{"compound": "ScZrPt2", "space_group": "Fm-3m", "method": "r²SCAN", "net spin moment [μ_B/atom]": 0.00}
{"compound": "SbP4", "space_group": "C2/m", "method": "r²SCAN+rVV10", "net spin moment [μ_B/atom]": 0.00}
{"compound": "CaLa2ZrO6", "space_group": "P21/c", "method": "r²SCAN", "net spin moment [μ_B/atom]": 0.00}
{"compound": "Nb11W2InSe2", "space_group": "P4/mmm", "method": "r²SCAN", "net spin moment [μ_B/atom]": 0.00}
{"compound": "HgZnAs4", "space_group": "P21/c", "method": "HSE", "net spin moment [μ_B/atom]": 0.00}
{"compound": "Ta2VCo3", "space_group": "P63/mmc", "method": "r²SCAN", "remark": "the magnetic order is undecided", "net spin moment [μ_B/atom]": 0.21}
{"compound": "LiCu4Mg10In5Te20", "space_group": "I-4", "method": "r²SCAN+rVV10", "net spin moment [μ_B/atom]": 0.00}
{"compound": "Ga26PbGeAs26", "space_group": "R3m", "method": "r²SCANh", "net spin moment [μ_B/atom]": 0.00}
{"compound": "PbBi2(TeO6)(SeO4)2", "space_group": "P-31c", "method": "r²SCAN+rVV10", "net spin moment [μ_B/atom]": 0.00}
{"compound": "AcPd3", "space_group": "Pm-3m", "method": "r²SCAN", "net spin moment [μ_B/atom]": 0.00}
{"compound": "Y5W2O12", "space_group": "C2/m", "method": "r²SCAN+U", "remark": "the magnetic order is undecided", "net spin moment [μ_B/atom]": 0.05}
{"compound": "Cs2CaF4", "space_group": "I4/mmm", "method": "r²SCAN", "net spin moment [μ_B/atom]": 0.00}